When the F-43m InP host with titanium incorporated at 3.12% of the indium lattice positions (6.1×10²⁰ cm⁻³) (neutral dopants periodically arranged on sites of -42m symmetry, undoped lattice constants from r2SCAN+rVV10) is calculated with r2SCAN meta-GGA (remark: not checked against measurements; another form is close in energy, and other methods may prefer it), the calculated band gap change due to dopant-induced lattice strain alone is 0.021 eV.